We ran HSE on near-interface O vacancy in Al₂O₃/Al₀.₂₅Ga₀.₇₅N(0001) (1.1 Å into amorphous Al₂O₃ from interface 2 (N face, (000-1), of Al₀.₂₅Ga₀.₇₅N), site bonded to 3 Al) (remark: one site in one model; a nearby site is lower; a lower state of another sort isn't counted; the defect moves or rebonds away from this site; a lower structure may be missing; this method missed its lab check) and found that its +2/0 CTL relative to the Al₀.₂₅Ga₀.₇₅N VBM is 1.72 eV, its (+2/0) charge transition level below the CBM of Al₀.₂₅Ga₀.₇₅N is 1.99 eV, its (+2/0) charge transition level above the VBM of amorphous Al₂O₃ is 2.66 eV and its Ec − E(+2/0), amorphous Al₂O₃ is 2.78 eV. When a Ga dangling bond (backed by three N) with Si in place of the Ga near the interface of SiO2 on the polar faces of Al0.25Ga0.75N (interface 1: metal-face Al₀.₂₅Ga₀.₇₅N(0001)/SiO₂, 0.6 Å into Al₀.₂₅Ga₀.₇₅N) is calculated with HSE (remark: one site in one model; one charge is only metastable; the defect moves or rebonds away from this site; this method missed its lab check), the 0/-1 CTL relative to the Al₀.₂₅Ga₀.₇₅N VBM is 4.07 eV, the 0/-2 CTL relative to the Al₀.₂₅Ga₀.₇₅N VBM is 4.06 eV and the -1/-2 CTL relative to the Al₀.₂₅Ga₀.₇₅N VBM is 4.06 eV. When an N vacancy in the near-interface region of Si₃N₄ on polar-face Al₀.₂₅Ga₀.₇₅N (5.3 Å into amorphous Si₃N₄ from interface 2 (N face, (000-1), of Al₀.₂₅Ga₀.₇₅N), site bonded to 3 Si) is calculated with HISS (remark: one site in one model; a metastable level in HSE06; a lower state of another sort isn't counted; the same calculation in HSE06 missed its lab check), the 0/-1 CTL relative to the Al₀.₂₅Ga₀.₇₅N VBM is 3.39 eV.